PBEsol predicts that W₂Si₁₄GeC₁₅ (space group Cm) has a DOS within ~0.4 eV of EF of 0.200 states/eV per atom.

HSE06 gives the Pd_Si defect (site 2 of 2) in FeSi₂ (space group Cmce) (1 in 16) a calculated max. energy gap near EF of 0.714 eV and a calculated energy gap between occupied and unoccupied states of 0.714 eV. Experimentally, undoped FeSi2 (Cmce) has a band gap of 0.87 eV (direct, optical absorption).

PBEsol+SOC predicts that the (110) surface of HfNbMn2 (space group Fm-3m) (4.3 Å film) has an E_surf of 2.4 J m-2.

PBEsol gives Sc₂As (space group P4/nmm) a single-crystal elastic constant C33 of 218.5 GPa, a single-crystal elastic constant C44 of 58.63 GPa, a VRH Poisson's ratio of 0.227, a polycrystalline longitudinal elastic wave velocity vl of 6.036 km/s, a transverse acoustic velocity vT in polycrystalline form of 3.588 km/s and a Debye temperature (elastic) of 441.6 K.

HSE12 predicts that Hg substituting for Al in KAg2AlF6 (space group R-3) (1 in 4) has a calculated max. energy gap near EF of 3.907 eV, a calculated energy gap between occupied and unoccupied states of 0.000 eV, a M_tot per cell of 1 Bohr magnetons and a max. atomic spin moment ms of 0.154 Bohr magnetons.

r2SCAN+D3(BJ) predicts that the neutral V_Sn defect (site 2 of 3) in Sn₃GeO₈ (space group Cm) (36-atom cell, from the pure elements) (remark: doubtful: it includes the strain energy of another functional's geometry) has an E_form of 12.1 eV.

PBEsol gives a (101̄0)-oriented La₃Rh₂NiSn₃ surface (space group P6̄2m) (12.9 Å film) a DOS within ~0.2 eV of EF of 0.580 states/eV per atom.

HISS gives a (112̄0)-oriented slab of ScMoC₂ (about 8 Å thick (on the ordered crystal's own axes)) a DOS within ~0.2 eV of EF of 0.319 states/eV per atom.